hybrid DFT (HSE06) gives Th2NAsO (space group P3m1) ((0001) plane strained biaxially by +1.5%) a calculated bandgap energy of 1.65 eV.
hybrid DFT (HSE06) predicts that YScAu2Ge2 (space group P3m1) has a Hill-averaged shear modulus GH of 56.69 GPa, an aggregate Young's modulus Y (VRH) of 144.4 GPa, a C11 of 202.2 GPa, a C12 of 102.9 GPa, a C13 of 56.37 GPa and a C33 of 149.8 GPa.
DFT (PBEsol) gives Li3NbV2Co3Al3 (space group Imm2) a volume of 12.0 A^3/atom.
DFT (r2SCAN) predicts that SrPd2GaP (space group I4mm) has a N(E) within ~0.2 eV of EF of 0.529 states/eV per atom.
DFT (LDA) gives alpha-rubidium azide a calculated bandgap energy of 4.11 eV.
DFT (r2SCAN) predicts that Na3InP2 (space group Ibam) (remark: without LO-TO splitting) has a highest Γ-point phonon frequency of 294 cm⁻¹.
rev-vdW-DF2 gives SrSeS (space group Cmcm) a min. optical phonon freq. at Γ (imag. as negative) of -28.64 cm⁻¹.
DFT (PBEsol) predicts that FeSi (iron monosilicide) (space group Pm-3m) (+2% equibiaxial strain in (111), other strain components zero) (remark: doubtful) has an average Fermi velocity of 1.660 10⁵ m/s.
PET-OMat-S+D3(BJ) (machine-learned potential) gives ZnSiN2 (zinc silicon nitride) (space group R-3m) (external pressure of 4 GPa) a volume of 8.4 A^3/atom.
r2SCAN+D3(BJ) gives CaMgScWO6 (space group Cm) a N(E) within ~0.2 eV of EF of 0.437 states/eV per atom.
MACE-MPA-0 (machine-learned potential) predicts that Rb2CdGeS4 (space group I-4) has a volume of 29.3 A^3/atom.
PET-MAD-S 1.6 (machine-learned potential) predicts that Ga4PN3 (space group P63mc) has a ΔE_mix vs. P63mc GaN and P63mc GaP of 159.8 meV per atom.
DFT (r2SCAN) gives ScTa3Nb4 (space group P4/mmm) a volume of 18.5 A^3/atom.
LDA+U gives TlCoCl3 (thallium cobalt trichloride) (space group P63/mmc) ((10-10) plane strained biaxially by -0.8%) a maximum spin magnetic moment on a single atom of 2.541 Bohr magnetons.
HSE06+D3(BJ) gives Ga2TeS4 (space group C2/m) a bulk modulus B0 of 26 GPa.
HSE06+D3 predicts that BSH (space group P21/m) (in the unit cell of BSF) (remark: without LO-TO splitting) has a highest Γ-point phonon frequency of 2644 cm⁻¹.
AM05 predicts that YRh2PtB (space group P4/mmm) has a min. optical phonon freq. at Γ (imag. as negative) of 80.29 cm⁻¹.
r2SCAN+D4 predicts that SrZnO2 (strontium zinc oxide) (space group R-3m) has a ΔHf of -2.20 eV/atom.
DFT (PBEsol) gives MgZn4Se5 (space group I-4) a calculated bandgap energy of 1.48 eV.
HSE12+SOC predicts that Ga5AlN4As2 (space group P3m1) has a N(E) within ~0.4 eV of EF of 0.164 states/eV per atom.
DFT (PBEsol) gives Sc2ZnAl (space group P4/mmm) ((110) plane strained biaxially by +3%) (remark: without LO-TO splitting) a highest Γ-point phonon frequency of 266 cm⁻¹.
PBE0 predicts that Mg2Zn2SSe3 (space group P3m1) has a calculated minimum direct energy gap of 3.317 eV.
DFT (PBEsol) predicts that ZnSnF6 (zinc hexafluorostannate) (space group R-3) ((0001) plane strained biaxially by -3%) (remark: without LO-TO splitting) has a highest Γ-point phonon frequency of 592 cm⁻¹.
hybrid DFT (HSE06) gives Li4PbSb2 (space group R-3m) a calculated minimum direct energy gap of 1.510 eV and a harmonic mean of the directional hole effective masses of 0.396 m₀.
DFT (r2SCAN) predicts that RbMgTlF4 (space group I4mm) ((001) plane strained biaxially by -2.4%) has a min. optical phonon freq. at Γ (imag. as negative) of 56.48 cm⁻¹, a ⟨ε∞⟩ of 2.674, a directionally averaged long-wavelength refractive index of 1.635 and a signed birefringence (nε − nω) of -0.066.
DFT (r2SCAN) predicts that NbTi5C6 (space group P-3m1) (+1.5% axial strain in the [0001] direction) has a N(E) within ~0.4 eV of EF of 0.205 states/eV per atom, a strain energy of 3.497 meV per atom and a uniaxial stress (+ tensile, − compressive) of 7.128 GPa.
r2SCAN+D3(BJ) gives BaHOI (space group P63mc) a min. optical phonon freq. at Γ (imag. as negative) of 18.66 cm⁻¹, a ⟨ε∞⟩ of 3.220, a directionally averaged long-wavelength refractive index of 1.794 and a signed birefringence (nε − nω) of 0.024.
optB86b-vdW gives Sr2CuAuO4 (space group P4/mmm) (remark: doubtful: it includes the strain energy of another functional's geometry) a ΔHf of -1.80 eV/atom.
WC gives RbAgCdTe2 (space group I-4m2) a volume of 31.2 A^3/atom.
hybrid DFT (HSE06) predicts that VPd3 (space group Fmmm) has a N(E) within ~0.4 eV of EF of 0.408 states/eV per atom, a spin polarization around the Fermi energy of 4.82 % and a maximum spin magnetic moment on a single atom of 2.317 Bohr magnetons.
rev-vdW-DF2 gives HfZrGe2O8 (space group Cm) a harmonic mean of the directional hole effective masses of 3.583 m₀.
PBEsol+D3 gives Bi2Si2O7 (space group C2/m) (remark: doubtful: it includes the strain energy of another functional's geometry) a ΔHf of -2.13 eV/atom.